{"compound": "enargite (Cu3AsS4)", "method": "Hartree-Fock", "calculated HOMO-LUMO gap [eV]": 9.165}
{"compound": "ZrPdSi", "space_group": "Pnma", "system": "Zn-on-Pd substitution, sublattice concentration 1/8", "method": "MS1", "calculated HOMO-LUMO gap [eV]": 0.000}
{"compound": "SnGeBi2Te5", "space_group": "R3m", "method": "LDA", "calculated HOMO-LUMO gap [eV]": 0.199}
{"compound": "SrPtWO6", "space_group": "P312", "system": "neutral F interstitial, calculated in a cell of 27 atoms", "method": "r2SCAN", "calculated HOMO-LUMO gap [eV]": 0.569}
{"compound": "CaLu2O4", "space_group": "Cmcm", "system": "Sb-on-Ca substitution, sublattice concentration 1/4", "method": "PBE0-1/3", "calculated HOMO-LUMO gap [eV]": 3.025, "total spin moment m_s of the cell [μ_B]": 1, "highest spin moment of any atom [μ_B]": 0.181}
{"compound": "HfS3", "space_group": "P21/m", "system": "Bi-on-Hf substitution, sublattice concentration 1/8", "method": "DD-r²SCANH", "remark": "doubtful: the k-points may have missed a band edge, or a crossing of bands", "calculated HOMO-LUMO gap [eV]": 0.436}
{"compound": "ordered In0.375Ga0.625As", "space_group": "Pm", "method": "MS-PBEl", "calculated HOMO-LUMO gap [eV]": 0.127}
{"compound": "CsB3H8", "space_group": "Cmcm", "system": "neutral vacancy on the B sublattice (5-fold site), calculated in a cell of 72 atoms", "method": "HSE06", "calculated HOMO-LUMO gap [eV]": 2.266, "total spin moment m_s of the cell [μ_B]": 1, "highest spin moment of any atom [μ_B]": 0.088}
{"compound": "MgAl2O4", "space_group": "Cmcm", "system": "Fe-on-Mg substitution, sublattice concentration 1/6", "method": "PBEsol", "calculated HOMO-LUMO gap [eV]": 0.146}
{"compound": "Hg2ZnTe3", "space_group": "P3m1", "system": "In-on-Hg substitution (site 1 of 2), sublattice concentration 1/8", "method": "PBEsol", "calculated HOMO-LUMO gap [eV]": 0.000}
{"compound": "K2RuF2Cl4", "space_group": "C2/m", "system": "neutral H interstitial, calculated in a cell of 36 atoms", "method": "PBEsol", "calculated HOMO-LUMO gap [eV]": 0.138}
{"compound": "ordered Sn0.25Si0.25Ge0.5", "space_group": "Amm2", "method": "rMS-RPBEl", "calculated HOMO-LUMO gap [eV]": 0.117}
{"compound": "breyite (CaSiO3)", "space_group": "P-1", "system": "Cu substituting for Ca (site 3 of 3), 1 in 6", "method": "HSE06", "calculated HOMO-LUMO gap [eV]": 3.888, "total spin moment m_s of the cell [μ_B]": 1, "highest spin moment of any atom [μ_B]": 0.748}
{"compound": "cubic Cu3N", "system": "Ir-on-Cu substitution, sublattice concentration 1/24", "method": "HSE06", "remark": "doubtful: the moment doesn't fit the electron count, so bands are partly filled on this k-mesh", "calculated HOMO-LUMO gap [eV]": 0.000, "total spin moment m_s of the cell [μ_B]": 1, "highest spin moment of any atom [μ_B]": 0.727}
{"compound": "stannite Cu2ZnGeSe4", "space_group": "I-42m", "method": "LDA", "calculated HOMO-LUMO gap [eV]": 0.000}
{"compound": "ordered Ge0.875Si0.125", "space_group": "Pm", "system": "neutral vacancy on the Ge sublattice (site 4 of 7), calculated in a cell of 32 atoms", "method": "LDA", "calculated HOMO-LUMO gap [eV]": 0.000}
{"compound": "Si7C", "space_group": "I-42m", "system": "neutral interstitial C, calculated in a cell of 32 atoms", "method": "PBEsol", "calculated HOMO-LUMO gap [eV]": 0.154}
{"compound": "high-pressure UO3", "system": "H-on-O substitution (site 1 of 3), sublattice concentration 1/24", "method": "HSE06", "calculated HOMO-LUMO gap [eV]": 1.887, "total spin moment m_s of the cell [μ_B]": 1, "highest spin moment of any atom [μ_B]": 1.064}
{"compound": "ordered Cd0.6Hg0.4Te", "space_group": "Cm", "system": "As-on-Te substitution (site 2 of 5), sublattice concentration 1/15", "method": "PBEsol", "calculated HOMO-LUMO gap [eV]": 0.000}
{"compound": "ordered Ge0.25Si0.75", "space_group": "P-4m2", "system": "neutral vacancy on the Ge sublattice (site 1 of 2), calculated in a cell of 48 atoms", "method": "HSE06", "remark": "doubtful: a label or description may not fit the structure that was computed", "calculated HOMO-LUMO gap [eV]": 0.000}
{"compound": "Ag2HgSnSTe3", "space_group": "Cm", "system": "In-on-Hg substitution, sublattice concentration 1/4", "method": "optB88-vdW", "calculated HOMO-LUMO gap [eV]": 0.000}
{"compound": "InAl6Sb7", "space_group": "R3m", "system": "neutral vacancy on the Sb sublattice (site 1 of 7), calculated in a cell of 42 atoms", "method": "LDA", "calculated HOMO-LUMO gap [eV]": 0.000}
{"compound": "WZ InAs", "system": "Au-on-In substitution, sublattice concentration 1/18", "method": "PBEsol", "calculated HOMO-LUMO gap [eV]": 0.000}
{"compound": "hexagonal perovskite BaNiO3", "system": "Si-on-O substitution, sublattice concentration 1/18", "method": "HSE06", "calculated HOMO-LUMO gap [eV]": 1.533, "total spin moment m_s of the cell [μ_B]": 4, "highest spin moment of any atom [μ_B]": 0.878}